Calculated properties

| crystal | symmetry | theory | formation energy [eV atom⁻¹] |
|---|---|---|---|
| MnMo5O12 | P-1, no. 2 | r2SCAN+U | -2.0 |
| GdMoGe | P4/nmm | r2SCAN | -0.5 |
| Gd2MgCu2 | P4/mbm, no. 127 | r2SCAN | -0.2 |
| KFeTi2Se4 | R-3m, no. 166 | r2SCAN | -1.1 |